Ga5InP5Sb in P3m1, no. 156
functional: SevenNet-0 (machine-learned potential)
lowest zone-center optical phonon frequency (negative if imaginary): 30.56 cm-1

Ni2VNb in Imma, no. 74
functional: DFT (PBEsol)
aggregate compressional wave velocity VP: 5.824 km s⁻¹
shear sound speed (polycrystalline): 2.527 km s⁻¹
Debye temperature derived from elastic moduli: 362.1 K